Computed values

Compound; Symmetry; Case; Functional; Electron affinity [eV]
Hf2ZrS2Se4; -; two-dimensional crystal; TASK; 4.71
orthorhombic SrZnO2(010) surface; Pna2_1; 10.8 Å film; hybrid DFT (HSE06); 1.48
InGaAl3P5; Imm2; (100) surface, 7.8 Å film; DFT-PBEsol; 4.35
HfSe3; -; two-dimensional crystal; vdW-DF3-opt2; 4.94